Computed values

At the HSE level, BiSbWO6 [Cm, monoclinic] (remark: doubtful: it includes the strain energy of another functional's geometry) shows an energy of mixing from Bi2WO6 and Sb2WO6 in the C2/m structure of 10.24 meV/atom.